A N substitutional on O (N(O)) in Ca2TiO4 in Pnma (4c site (0.05, 0.25, 0.72)) was studied in r²SCAN with HSE06 band edges, where its number of unpaired electrons (q = +2) equals 1. A S substitutional on Br (S(Br)) in WOBr4 in I4 was studied in r²SCAN+rVV10 with HSE06 band edges, where its number of unpaired electrons (q = 0) equals 1 and its number of unpaired electrons (q = -1) equals 0.00.